Formula & Space group & Method & Electron band mass [m₀] \\
\hline
ZrSi2N4 & R3m, no. 160 & LDA & 0.79 \\